First-principles data

PBEsol run on hexagonal Sn6Mn6Hf(10-11) surface [P6/mmm, #191], t_film = 8.2 Å finished: calculated energy band gap = 0.0 eV
r²SCAN+D4 run on cubic K2FrAs(1 1 0) surface [Fm-3m, #225], t_film = 8.8 Å (remark: doubtful: the gap is so narrow that the bands may be crossed or inverted) finished: calculated energy band gap = 0.1 eV
MS-B86bl run on trigonal AuPdSb2(10-10) surface [P-3m1, #164], t_film = 3.7 Å finished: calculated energy band gap = 0.0 eV
HSE06 run on La2Sr, slab model of the (110) surface, around 8 Å in thickness finished: calculated energy band gap = 0.0 eV
PBEsol run on tetragonal Nb2TiCN2(1 1 0) surface [I4/mmm, #139], t_film = 4.3 Å finished: calculated energy band gap = 0.0 eV
LDA run on Mo2SSeTe2 [C2/m], sheet, 2 layers finished: calculated energy band gap = 0.5 eV
MGGAC run on cubic InAgPdHf(1 1 0) surface [F-43m, #216], t_film = 4.7 Å finished: calculated energy band gap = 0.0 eV
WC run on W2Mo4AlGa [Pmmm] finished: calculated energy band gap = 0.0 eV
PBEsol run on Pd2In3, (100) film, about 11 Å thick, with Sn for the outermost In finished: calculated energy band gap = 0.0 eV
AM05 run on rhombohedral VScO3(0001) surface [R-3, #148], t_film = 9.3 Å finished: calculated energy band gap = 0.0 eV
HSE06 run on tetragonal ZrCaP(1 0 0) surface [P4/nmm, #129], t_film = 6.2 Å finished: calculated energy band gap = 0.0 eV
HSE06 run on monoclinic NiZr2Si2(0 1 0) surface [C2/m, #12], t_film = 7.7 Å finished: calculated energy band gap = 0.0 eV